4H-carborundum, complex formed by a Mg dopant on a Si site and a Mg dopant on a Si site, 4H polytype, charge 0, spin 2, on the hexagonal site of Si and the quasi-cubic site of Si, about C1 symmetry, nucleus: Si with 4 C at 1.82 to 1.89 Å, 1.82 Å from the atom with the most spin
functional: DFT-HSE06
remark: a state with opposed spins is lower; the ground state is unsure; the isotropic part lacks core polarization
²⁹Si principal hyperfine coupling constant (smallest in magnitude): 8.27 MHz
middle principal silicon-29 HFC value by magnitude: 9.71 MHz
largest-magnitude principal component of A(²⁹Si): 9.95 MHz

diamond cubic elemental silicon, Cl at an interstitial site, charge 0, spin 1/2, about C2 symmetry, nucleus: Si with 1 Cl at 2.17 Å and 3 Si at 2.31 to 2.37 Å, with the most spin, mean of 2 alike
functional: DFT-HSE06
remark: the cell is far too small for this state; sensitive to the k-mesh; the isotropic part lacks core polarization
²⁹Si principal hyperfine coupling constant (smallest in magnitude): -63.0 MHz
middle principal silicon-29 HFC value by magnitude: -63.2 MHz
largest-magnitude principal component of A(²⁹Si): -83.5 MHz

low quartz (silicon(IV) oxide), complex formed by a C dopant on a Si site and Na at an interstitial site, charge 0, spin 1/2, about C1 symmetry, nucleus: Si with 4 O at 1.60 to 1.65 Å, 2.65 Å from the atom with the most spin
functional: DFT-HSE06
remark: the isotropic part lacks core polarization
²⁹Si principal hyperfine coupling constant (smallest in magnitude): -16.0 MHz
middle principal silicon-29 HFC value by magnitude: -16.1 MHz
largest-magnitude principal component of A(²⁹Si): -22.1 MHz

β-Si3N4 (P63/m), C on Si's site next to Hf on Si's site, charge +1, spin 1/2, about C1 symmetry, nucleus: Si with 4 N at 1.70 to 1.77 Å, 3.28 Å from the atom with the most spin
functional: DFT-HSE06
remark: the isotropic part lacks core polarization
²⁹Si principal hyperfine coupling constant (smallest in magnitude): 3.36 MHz
middle principal silicon-29 HFC value by magnitude: 5.36 MHz
largest-magnitude principal component of A(²⁹Si): 5.50 MHz

zircon-type hafnium(IV) silicate, complex formed by a F dopant on an O site and a Ti dopant on a Hf site, charge -1, spin 1, about Cs symmetry, nucleus: Si with 4 O at 1.61 to 1.64 Å, 3.61 Å from the atom with the most spin
functional: DFT-HSE06
remark: the isotropic part lacks core polarization
²⁹Si principal hyperfine coupling constant (smallest in magnitude): -1.77 MHz
middle principal silicon-29 HFC value by magnitude: -2.16 MHz
largest-magnitude principal component of A(²⁹Si): -2.89 MHz